Simulation summary

HSE06 gives Si6CSn2Ge3 (space group C2) an E_f of 0.20 eV/atom. PET-MAD-S 1.6 (machine-learned potential) gives BaScAgTe2Se (space group Cmcm) a shear sound speed (polycrystalline) of 2.041 km/s and a θD^el of 220.1 K. PBEsol predicts that HfPbGe2O8 (space group Cmmm) (remark: doubtful) has an average electronic part of the relative permittivity of 5.544 and a directionally averaged long-wavelength refractive index of 2.355. rVV10 predicts that ZrMoTiTe6 (space group R3) has an E_f of -0.48 eV/atom. HSE06 gives AgP3O6 (space group P2/m) a calculated band gap of 2.09 eV. r2SCAN predicts that RuGa3 (space group P42/mnm) has an E_f of -0.40 eV/atom. EAM (force field) predicts that Co4Pd (space group Immm) (remark: without LO-TO splitting) has a highest phonon wavenumber at q = 0 (without LO–TO splitting) of 284 cm⁻¹. PBEsol gives ScZn3InO6 (space group R3m) an E_f of -1.94 eV/atom.